Computed values

Crystal; Functional; Remark; Result
single W adatom on Ta(110) with Pb in a quarter of its top layer; RPBE; "not checked against measurements; the adatom is metastable, as it's lower once it enters or rearranges the surface; the added element's arrangement is assumed"; adatom migration barrier for hopping in the most favorable direction 1.436 eV
silver adatom on zirconium (0001); r²SCAN+rVV10; "this method missed its lab check on barriers; the slab's magnetism may be an artefact"; adatom migration barrier for hopping in the most favorable direction 0.065 eV
individual nickel atom adsorbed on the (111) surface of aluminum under an equibiaxial compressive strain of 3%; RPBE; not checked against measurements; "adatom migration barrier for hopping in the most favorable direction 0.062 eV; exchange diffusion barrier with a surface atom 0.450 eV"
bismuth adatom on ruthenium (101̄0); RPBE; "the same calculation in r2SCAN+rVV10 missed its lab check on barriers; the program warned about an electronic state; the slab's magnetism may be an artefact"; "adatom migration barrier for hopping in the most favorable direction 0.270 eV; adatom migration barrier for hopping in the second most favorable direction 0.934 eV"
a single Au adatom on Cu(100) under 1.5% of biaxial tension; RPBE; not checked against measurements; "adatom migration barrier for hopping in the most favorable direction 0.493 eV; exchange diffusion barrier with a surface atom 0.708 eV"
single Pt adatom on Pt(111) with 1.5% in-plane biaxial tension; DFT-PBEsol; not checked against measurements; adatom migration barrier for hopping in the most favorable direction 0.359 eV
nitrogen adatom on silver (100); DFT-PBEsol; the same calculation in r2SCAN+rVV10 missed its lab check on barriers; adatom migration barrier for hopping in the most favorable direction 1.099 eV
single In atom adsorbed on the distorted bare (100) surface of cubic TaN; r²SCAN+rVV10; "this method missed its lab check on barriers; the slab's magnetism may be an artefact; a soft, vacancy-free slab, unlike the real crystal"; "adatom migration barrier for hopping in the most favorable direction 0.345 eV; adatom migration barrier for hopping in the second most favorable direction 0.489 eV"